Computed values

LDA gives HfIr2Cu [P4/mmm] a bulk modulus B_0 of 267 GPa. MACE-MPA-0 (machine-learned potential) predicts that Ti2Pt2NiCuAl2 [P-4m2] (-2% uniaxial strain along [001]) has an energy difference ΔE with respect to the unstrained lattice of 0.452 meV/atom and a uniaxial tensile stress (negative in compression) of -0.592 GPa.